HSE06 gives full-Heusler Sr2AuBi a calculated minimum direct energy gap of 0.67 eV.